DFT results

## monoclinic Mg3Pd6Ag2Au (C2/m, #12)
r2SCAN results
remark: without LO-TO splitting
highest zone-center phonon frequency: 241 cm-1

## Cd3Zn2Se2Te3 (R3m), +1.5% biaxial strain in the (0001) plane, other dimensions held
PBEsol results
remark: without LO-TO splitting
highest zone-center phonon frequency: 211 cm-1